DFT results

According to DFT-r2SCAN, CaSi2Y (Pmma) has a computed E_gap of 0.00 eV.
At the DFT-r2SCAN level, ZrPt5GaAl (I4mm) shows a density of 15.73 g/cm^3, a cohesive energy per atom of 6.04 eV/atom and a DOS(EF) of 0.147 per eV per atom.
According to r²SCAN+rVV10, BCl2NSr (P321) has a ΔHf of -2.25 eV/atom.
At the VASP (HSE06 single points, Freysoldt) level, O3c vacancy with Ti and Al neighbors in HfO2 under Δμ(O) = −0.4 eV shows an energy depth of the first captured electron of 2.33 eV, an effective U of 1.29 eV and an Eb of 1.71 eV.